Simulation summary

With PET-MAD-S 1.6 (machine-learned potential), we obtain for the (100) face of Ti2Pd2In [P4/mbm] (7.4 Å film) a surface energy per unit area of 1.8 J m⁻². With r2SCAN+rVV10, we obtain for Bi substituting for S in GeS2 [P42/nmc] (1 in 16) a ΔE_sub of 1.6 eV. Calculations on ZrCuSn [P-6m2] with DFT (LDA) yield a near-Fermi-level density of states (DOS, window half-width ≈ 0.2 eV) of 0.463 states/eV per atom. With mBJ, we obtain for a substitutional Ni impurity at the Li site (site 2 of 2) in Li3AlGa2O6 [C2/m] (1 in 12) a total magnetic moment per cell of 1 μB and a largest atomic spin magnetic moment of 0.990 μB. Calculations on a neutral Si vacancy (next to 1 Ge, 3 Hf, 4 Si and 2 Ti) in Hf2Ti2GeSi7 [C2] (24-atom cell) with DFT-HSE06 yield a near-Fermi-level density of states (DOS, window half-width ≈ 0.4 eV) of 0.348 states/eV per atom. With DFT-HSE06, we obtain for a substitutional Pb impurity at the Sb site in a sheet of antimony(III) telluride (12.5% Pb) a theoretical maximum gap around the Fermi energy of 0.959 eV and a theoretical E_gap (HOMO-LUMO) of 0.000 eV. With PET-OMat-S (machine-learned potential), we obtain for Ru7Rh5 [P-6m2] a G_H of 133.8 GPa, a modulus of elasticity (Hill average) of 345.0 GPa, a c11 of 479.6 GPa, a c12 of 168.4 GPa, a c13 of 161.7 GPa and a c33 of 521.4 GPa. Calculations on a substitutional Ga impurity at the Zn site in PdZnF6 [R-3] (1 in 4) with DFT-r2SCAN yield an a-axis lattice constant of 4.961 Å, a lattice parameter c of 13.63 Å, a ⟨d_NN⟩ (dopant site, 6-fold coordination) of 1.899 Å and a ΔV_atom/V_atom of 0.185 %.